| Compound | Space group | Case | Theory | Result |
|---|---|---|---|---|
| AlInSbAs | R3m | - | DFT-PBE | density of states at the Fermi level 0.032 states/eV per atom |
| pyrite-type PtP2 | Pa-3 | - | DFT-r2SCAN | theoretical band gap 1.3 eV |
| Co5RuO8 | Cm | - | PBE+U | theoretical gap between filled and empty bands at the mesh's k-points, which can be wider than the band gap (0 if under 0.1 eV) 0.00 eV |
| Al2Ga6P7As | P3m1 | biaxial ε_∥ = +0.75%, (0001) plane | DFT-r2SCAN | hole mass (harmonic mean over directions) 0.336 m_e; energy relative to the unstrained cell 1.438 meV/atom; mean in-plane stress, positive in tension 1.532 GPa |